First-principles data

GGA-PBEsol predicts that 2H-ZnS has a minimum optical phonon frequency ω_min at the Γ point (imaginary modes negative) of 69.06 cm-1, an isotropic average of the lattice thermal conductivity tensor at 300 K of 41.27 W/mK, a κph(300 K) perpendicular to the c axis of 40.67 W/mK, a lattice thermal conductivity parallel to c (300 K) of 42.48 W/mK and a directionally averaged lattice thermal conductivity at 300 K without isotope scattering of 47.15 W/mK. Measurements on ZnS (cubic, F-43m) find a thermal conductivity of 0.27 W/(cm K) (300 K) and a thermal conductivity of 26.6 W/(m K) (single crystal, 298 K). Measurements on ZnS (wurtzite, P63mc) find a thermal conductivity of 27 W/(m K) (in the basal plane).